Calculated properties

We ran r2SCAN with half a core hole on an O atom (neighbours Ga at 1.82 Å (which has 4 O), In at 2.14 Å (5 O), In at 2.20 Å (6 O)) in amorphous InGaZnO4 (cooled at 270 K/ps) (defect-free, quenched sample 4, 1 eV broadening, energy scale calibrated to ZnO's measured peak) (remark: such values missed their lab check; a learned potential made the glass) and found that its O K-edge absorption threshold (taken at a cross-section of 0.25 Mb) is 531.54 eV, its O K-edge XAS intensity-weighted average energy (IWAE, 528–548 eV) is 538.81 eV, its energy of the 1st of 4 peaks in the oxygen K-edge X-ray absorption spectrum is 533.8 eV, its O K-edge photoabsorption peak location (no. 2 of 4) is 535.8 eV, its oxygen K-edge NEXAFS peak position (3rd peak out of 4) is 539.1 eV and its photon energy of the 4th of 4 absorption maxima at the oxygen K edge is 547.0 eV.